Simulation summary

IrPd3In4 (P4/mmm) / r2SCAN+SOC / theoretical electronic band gap 0.0 eV
ZrNb3C2N2 (P3m1) / HSE06 hybrid DFT / theoretical electronic band gap 0.0 eV
intermetallic Ca<sub>2</sub>NiIn (No. 123) / HSE06 hybrid DFT / theoretical electronic band gap 0.0 eV
intermetallic Ta<sub>3</sub>Nb<sub>4</sub> (No. 139), +0.75% biaxial strain in the (110) plane / HSE06 hybrid DFT / theoretical electronic band gap 0.0 eV
GaB<sub>3</sub>N<sub>4</sub> (No. 215) / B3LYP / theoretical electronic band gap 5.6 eV
Au<sub>2</sub>BrI (No. 113), at 0.5 GPa / DSH / theoretical electronic band gap 3.0 eV
Al<sub>4</sub>P<sub>3</sub>Sb (No. 156) / rMS-RPBEl / theoretical electronic band gap 0.6 eV
intermetallic Ti<sub>2</sub>AgAl<sub>3</sub> (No. 65) / HSE12 / theoretical electronic band gap 0.0 eV
InBNAs (No. 160) / HSE06 hybrid DFT / theoretical electronic band gap 0.0 eV
Al3PSb2 (P3m1) / HLE17 / theoretical electronic band gap 0.9 eV
mercury silver aluminum telluride (Hg<sub>2</sub>AgAlTe<sub>4</sub>) (No. 121) / r2SCAN+rVV10 / theoretical electronic band gap 0.5 eV
AlGaSeS (Pm) / RS-DDH / theoretical electronic band gap 2.5 eV
Al2NP (R3m), at 10 GPa / PBEsol+D3(BJ) / theoretical electronic band gap 0.0 eV
magnesium lead selenide (MgPbSe<sub>2</sub>) (No. 31) / SCAN+rVV10 / theoretical electronic band gap 1.0 eV
ThCdNAs (No. 166) / r2SCAN+rVV10 / theoretical electronic band gap 0.8 eV
beryllium zinc telluride (BeZn<sub>3</sub>Te<sub>4</sub>) (No. 215), -3% biaxial strain in the (001) plane / HSE06 hybrid DFT / theoretical electronic band gap 2.6 eV
barium calcium telluride (BaCa<sub>3</sub>Te<sub>4</sub>) (No. 65) / HSE06 hybrid DFT / theoretical electronic band gap 2.3 eV
titanium vanadium molybdenum nitride (Ti<sub>2</sub>VMoN<sub>4</sub>) (No. 187) / OFR2 / theoretical electronic band gap 0.0 eV
β-magnesium pyrovanadate, -3% biaxial strain in the (010) plane, other dimensions held / rev-vdW-DF2 / theoretical electronic band gap 2.7 eV
vanadium titanium carbide (V<sub>4</sub>TiC<sub>4</sub>) (No. 87) / HSEsol+SOC / theoretical electronic band gap 0.0 eV
BaGeN (No. 166) / vdW-DF-cx / theoretical electronic band gap 0.0 eV
intermetallic AgZrZnSn (No. 47) / HSE06 hybrid DFT / theoretical electronic band gap 0.0 eV
Ga<sub>4</sub>AlAs<sub>3</sub>Sb<sub>2</sub> (No. 160) / rev-vdW-DF2 / theoretical electronic band gap 0.0 eV
strontium lanthanum silver antimonide (SrLaAg<sub>2</sub>Sb<sub>2</sub>) (No. 164) / HSE06 hybrid DFT / theoretical electronic band gap 0.0 eV